When BiNiSe (F4̄3m) is calculated with r²SCAN+rVV10, the formation energy from the elements is 0.0 eV atom⁻¹.
We ran r²SCAN+rVV10 on ordered Mg₀.₂₅Hg₀.₅Zn₀.₂₅Se (I4̄) and found that its formation energy from the elements is -0.7 eV atom⁻¹.
We ran DFT-r2SCAN on LaMg₃Rh (P2₁/m) and found that its formation energy from the elements is -0.4 eV atom⁻¹.
We ran DFT-r2SCAN on O₃TaZn (P3̄1m) and found that its formation energy from the elements is -2.4 eV atom⁻¹.
We ran r²SCAN+rVV10 on AuBi₂ (I4/mmm) and found that its formation energy from the elements is 0.2 eV atom⁻¹.
We ran DFT-r2SCAN on SbTc₂Ti (Fm3̄m) and found that its formation energy from the elements is -0.4 eV atom⁻¹.
When P₂SSc₃ (Immm) is calculated with DFT-r2SCAN, the formation energy from the elements is -1.9 eV atom⁻¹.
When BHf₃N₂ (Cmcm) is calculated with DFT-PBEsol, the formation energy from the elements is -1.5 eV atom⁻¹.
When Ca3PbS4 (Pmmm) is calculated with r²SCAN+rVV10, the formation energy from the elements is -2.0 eV atom⁻¹.
When Sr2TmTaO6 (P21/c) is calculated with DFT-r2SCAN, the formation energy from the elements is -3.5 eV atom⁻¹.
We ran r²SCAN+U on Br₈Li₅Mo (Cmmm) and found that its formation energy from the elements is -1.5 eV atom⁻¹.
When In₃Zr (I4/mmm) is calculated with DFT-r2SCAN, the formation energy from the elements is -0.3 eV atom⁻¹.
We ran DFT-HSE06 on ordered ZnTe₀.₂₅S₀.₇₅ (R3m) and found that its formation energy from the elements is -0.8 eV atom⁻¹.
When ScCo2B2 (I4/mmm) is calculated with DFT-r2SCAN, the formation energy from the elements is -0.6 eV atom⁻¹.
We ran r²SCAN+D4 on Hg₃I₂ (Fdd2) and found that its formation energy from the elements is -0.2 eV atom⁻¹.
We ran DFT-r2SCAN on Al₂Fe₅Ga (I4/mmm) and found that its formation energy from the elements is -0.1 eV atom⁻¹.
When BiRhO3 (Pnma) is calculated with DFT-r2SCAN, the formation energy from the elements is -1.1 eV atom⁻¹.
When GeSnZr (Cmcm) is calculated with DFT-r2SCAN, the formation energy from the elements is -0.4 eV atom⁻¹.
When Bi₃CuNd₅ (P6₃/mcm) is calculated with r²SCAN+rVV10, the formation energy from the elements is -0.9 eV atom⁻¹.
We ran r²SCAN+rVV10 on K2MgSnTe4 (I-42m) and found that its formation energy from the elements is -0.9 eV atom⁻¹.
We ran r²SCAN+U on O₆SrW₂ (C2/m) and found that its formation energy from the elements is -2.5 eV atom⁻¹.
When K₂S₄Zn₃ (Ibam) is calculated with DFT-r2SCAN, the formation energy from the elements is -1.1 eV atom⁻¹.
We ran DFT-r2SCAN on potassium nitrite (P2₁/c) and found that its formation energy from the elements is -1.0 eV atom⁻¹. Measurements on KNO2 (rhombic) find a formation enthalpy of -88.39 kcal/mol (298 K).
We ran DFT-r2SCAN on ordered TbSe₀.₅S₀.₅ (R3̄m) and found that its formation energy from the elements is -2.2 eV atom⁻¹.
When CuIn₂Se₄ (Fd3̄m) is calculated with r²SCAN+rVV10, the formation energy from the elements is -0.5 eV atom⁻¹.
When Al2HfO5 (Cmcm) is calculated with DFT-r2SCAN, the formation energy from the elements is -3.4 eV atom⁻¹.
We ran DFT-r2SCAN on YGa4 (Imma) and found that its formation energy from the elements is -0.4 eV atom⁻¹.
When Al₆FeIr₅ (Cmmm) is calculated with DFT-r2SCAN, the formation energy from the elements is -0.9 eV atom⁻¹.
When CaO₆SnTi₂ (Pmn2₁) is calculated with DFT-HSE06, the formation energy from the elements is -2.8 eV atom⁻¹.
We ran r²SCAN+rVV10 on CrGeNb (P6̄2m) (spin polarization neglected) and found that its formation energy from the elements is -0.2 eV atom⁻¹.
When AsCsNa₂O₄ (P2₁/m) is calculated with r²SCAN+rVV10, the formation energy from the elements is -1.8 eV atom⁻¹.
When BiGa₂P (I4̄2d) is calculated with DFT-r2SCAN, the formation energy from the elements is -0.2 eV atom⁻¹.